Calculated properties

Within r²SCAN, the (Si_Hf + P_Si) complex in hafnium silicate (I4₁/amd, No. 141) (charge -1, atom: P with 4 O at 1.50 to 1.56 Å, part of the defect) is found to have a Bader charge of P (ground state) of 3.74 e.

Within r²SCAN, Te on P's site next to a vacancy of P in zinc-blende GaP (F-43m) (charge 0) is found to have a Bader charge of P (mean over 2 atoms 4.0 Å from the defect's centre) of -0.79 e, a Bader charge of Ga (one atom 4.3 Å from the defect's centre) of 0.76 e, a Bader charge of P (mean over 3 atoms 5.0 Å from the defect's centre) of -0.79 e, a Bader charge of P (one atom 5.4 Å from the defect's centre) of -0.79 e and a Bader charge of Ga (one atom 5.6 Å from the defect's centre) of 0.79 e.